| Formula | Symmetry | Case | Theory | Computed band gap [eV] |
|---|---|---|---|---|
| ordered SnS₁.₇₅Se₀.₂₅ | No. 160 | -0.8% biaxial strain parallel to (101̄0) | HSE06@PBE | 1.56 |